DFT results

reaction RhCl3* → RhCl2* + Cl* on Si-terminated MnP-type RhSi(011) (axes b < a < c) precovered with 7.6 CH3 per nm², 1.58 nm² cell by harmonic transition-state theory on RPBE//rev-vdW-DF2 (remark: the layer rearranges into a higher form than its reference, and a lower one may exist; the search may have missed a lower arrangement of the layer; may be too fast, as any rise to the separated fragments isn't counted) -> log10 of the reaction probability per collision from the gas (300 °C, if the layer doesn't block it) -9.0
a-Al2O3 on a-InGaZnO4, O atom (bonded to 1 W at 1.78 Å and 2 Zn at 2.07 to 2.30 Å; bonded to the added W; 5.3 Å into the amorphous InGaZnO4 from the interface) at W on Ga's site with added H (charge +4; 6.7 Å into the amorphous InGaZnO4 from the interface) in a stack by PBEsol ΔSCF on HSE06 geometries (remark: atoms' shifts narrowly missed their lab check; one small model of the interface; includes a wider rearrangement of the stack) -> core-level O 1s binding-energy shift (relative to the mean line inside the amorphous InGaZnO4 without the defect) 1.18 eV, initial-state part of the O 1s shift (relative to the mean line inside the amorphous InGaZnO4 without the defect) 1.30 eV, final-state (screening) part of the O 1s shift (relative to the mean line inside the amorphous InGaZnO4 without the defect) -0.12 eV